First-principles data

| Compound | Symmetry | System | Functional | Remark | Result | measured |
|---|---|---|---|---|---|---|
| chalcopyrite ZnGeP₂ | - | (0 0 1)-oriented surface, a half-occupied layer of P termination above ZnGe, from the bulk band edges | r2SCAN | - | electron affinity 4.1 eV | ZnGeP2 (I-42d): electron affinity = 3.5 eV |
| cordierite (Mg₂Al₄Si₅O₁₈) | - | substitutional phosphorus impurity at the silicon site (P_Si), 4a site at (0, 0, 0.25) | r2SCAN with HSE06 band edges | - | zero phonon line (hole capture at charge -1) 5.32 eV; relaxation energy (hole capture at charge -1) 1.83 eV; mean phonon energy (hole capture at charge -1) 74 meV; lower bound on the Huang Rhys factor (hole capture at charge -1) 24.7; classical barrier to nonradiative capture (hole capture at charge -1) 1.66 eV; emission peak if radiative (hole capture at charge -1) 3.49 eV | - |
| zincblende ZnSe | - | nitrogen–vacancy defect pair (N_Se–V_Se) | r2SCAN | - | binding energy (positive if they attract) (N_Se(-1) + v_Se(+2) → N_Se–v_Se(+1)) 0.84 eV; binding energy (positive if they attract) (N_Se(-1) + v_Se(0) → N_Se–v_Se(-1)) 0.30 eV | - |
| α-AlF3 | R-3c | Mg on Al's site | r2SCAN with HSE06 band edges | further charges may be stable | emission width at 300 K (electron capture at charge 0) 0.93 eV | - |
| Mg3ZnSe4 | P-43m | interstitial Se | r2SCAN+rVV10 with HSE06 band edges | - | zero phonon line (hole capture at charge -2) 2.22 eV; relaxation energy (hole capture at charge -2) 0.64 eV; emission peak if radiative (hole capture at charge -2) 1.57 eV; emission width at 300 K (hole capture at charge -2) 0.44 eV | - |
| CsWCl₆ | C2/c | (1 1 1)-oriented surface, Cl termination above Cl, Cl, Cl and Cs, from the bulk band edges | r2SCAN+U+rVV10 | - | ionization potential 6.7 eV | - |
| Ga₂TeSe₄ | I4/m | substitutional phosphorus impurity at the selenium site (P_Se), in the growth regime where the defect forms most readily | r2SCAN+rVV10 with HSE06 band edges | - | formation energy with Fermi level in mid gap 0.92 eV | - |
| calcium ferrite-type MgAl2O4 | Pnma | N on O's site, site 4c at 0.3 0.25 0.83, in the growth that favours it most | r2SCAN with HSE06 band edges | - | formation energy with Fermi level at valence band top (charge +1) 1.47 eV; formation energy with Fermi level at valence band top (charge 0) 2.56 eV; formation energy with Fermi level at valence band top (charge -1) 4.70 eV | - |
| NiPdTaTe₃ | P2₁/m | - | r2SCAN+rVV10 | - | exfoliation energy 22.6 meV/Å²; exfoliation energy 77 meV/atom; layer states at Fermi level 0.26 per eV per atom; layer work function 4.70 eV; layer thickness between outermost nuclei 3.99 Å | - |
| Ba₂RuH₆ | Fm3̄m | (1 1 1)-oriented surface, Ba termination above 3 H, from the bulk band edges | HSE06 | - | electron affinity 0.4 eV | - |
| LaBiO4 | C2/c | Fe on Bi's site | r2SCAN with HSE06 band edges | further charges may be stable | emission width at 300 K (hole capture at charge 0) 0.49 eV | - |
| TiNbN₂ | P4/mmm | dilute Pd impurity | r2SCAN | it replaces Nb; with a chemical potential of -1.65 eV for the replaced atom | heat of solution from its element 2.22 eV | - |
| corundum Al₂O₃ | - | diffusion of interstitial ruthenium, q=+1, unpaired electrons: 1 | HSE06 | this method missed its lab check | migration barrier (within the (0 0 1) plane) 2.83 eV | - |
| geikielite (MgTiO₃) | R3̄ | neutral titanium-site vacancy (V_Ti), μ_Ti at the Ti-rich limit | r2SCAN | - | formation energy 14.1 eV | - |
| Sr₂RhO₄ | I4/mmm | (1 0 1)-oriented surface, a half-occupied layer of O termination above RhO | r2SCAN | - | work function 5.3 eV | - |
| Ru₀.₀₃₃Y₀.₉₆₇N | Fm3̄m | random mixed crystal | r2SCAN | - | mean nearest neighbour distances (Y–N) 2.44 Å; mean nearest neighbour distances (Ru–N) 2.38 Å | - |
| TiAl₃ | I4/mmm | dilute Mg impurity | r2SCAN | it replaces Ti; with a chemical potential of -1.75 eV for the replaced atom | heat of solution from its element 0.41 eV | - |
| BaSO₄ | Pnma | substitutional fluorine impurity at the oxygen site (F_O), Wyck. 4c, x/a = 0.19, y/b = 0.25, z/c = 0.55 | DD-RSH-CAM | - | transition level above valence band (+1/-1) 5.41 eV; transition level below conduction band (+1/-1) 5.26 eV | - |
| Sr₃InRhO₆ | R3̄c | substitutional iron impurity at the rhodium site (Fe_Rh) | HSE06 | - | transition level above valence band (+1/0) 0.05 eV; transition level below conduction band (+1/0) 3.26 eV | - |
| Fe₃NiN | Pm3̄m | (1 1 0)-oriented surface, a half-occupied layer of Fe termination above FeNiN | r2SCAN | - | moment within spheres of topmost atoms (Fe) 2.87 μB; moment within spheres of topmost atoms (Ni) 0.93 μB | - |
| Ba3P2 | I-42d | (110) surface, ending in half a plane of Ba over Ba2P2, P, Ba, 2 P, Ba, P, Ba2P2, 6 Ba and Ba2P2, from the bulk band edges | HSE06 | - | ionization potential 2.7 eV | - |
| VFeP | Pnma | (2 1 0)-oriented surface, P termination above V | r2SCAN | - | tensile surface stress averaged over directions 0.9 N/m | - |
| Sr₂PtIn₂ | C2/m | (1 0 0)-oriented surface, In termination above Sr and In | r2SCAN | - | outer atoms move out from slab middle (In) 0.13 Å | - |
| KAuO₂ | Pmmm | (0 1 0)-oriented surface, a half-occupied layer of K termination above AuO₂, from the bulk band edges | r2SCAN | - | ionization potential 3.0 eV | - |